| compound | system | method | remark | Zn 1s XPS binding energy shift (initial-state approximation) referenced to the mean of all Zn sites in the defect-free film [eV] | initial-state zinc 1s core-electron binding energy minus that of the same atom without the defect [eV] |
|---|---|---|---|---|---|
| low-density a-InGaZnO4 (ρ = 5.53 g/cm³) | Zn atom (bonded to 4 O; 2.97 Å from the defect) at interstitial H (charge +1; as a hydroxyl; nearest metals Zn at 2.3 Å, Ga at 2.5 Å, In at 2.6 Å, Zn at 2.8 Å and In at 2.9 Å) | r2SCAN meta-GGA | not checked against measurements; a learned potential made the glass; without the cell's charged background, about 0.2 eV higher per unit of positive charge; with the core hole its sign may differ | 0.04 | 0.16 |